DFT results

1. sodium titanium chromium telluride Na₂TiCrTe₄ (P2/m, #10): r2SCAN (remark: without LO-TO splitting) highest zone-center phonon 237 cm-1
2. Be₂Zn₂STe₃ (Pm, #6): r2SCAN (remark: without LO-TO splitting) highest zone-center phonon 511 cm-1
3. Hf₂N₂S (I4/mmm, #139): r²SCAN+SOC volume 20.0 Å³/atom
4. Co-Cu compound CoCu₅ (C2/m, #12): LDA magnetic moment 0.22 μB/atom
5. SrIr5 (P6/mmm): PET-OMat-S (machine-learned potential) shear modulus (Hill average) 62.29 GPa, Young's modulus (Hill average) 167.6 GPa, elastic constant C11 231.8 GPa, elastic constant C12 113.6 GPa, elastic constant C13 159.6 GPa, elastic constant C33 380.2 GPa
6. SrMgZnAgSi₂ (Cm, #8): PBEsol volume 19.8 Å³/atom
7. tin germanide SnGe (Imm2, #44), [010], [100] shear strain component = +3.38%: PET-MAD-S 1.6+D3(BJ) (machine-learned potential) lowest optical phonon at the zone centre (negative if imaginary) 43.87 cm⁻¹
8. tin silicide SnSi₃ (Imm2, #44), uniaxial strain ε = +1.6% along [001]: GFN1-xTB (tight binding) energy relative to the unstrained cell 1.837 meV/atom, uniaxial stress, positive in tension 1.511 GPa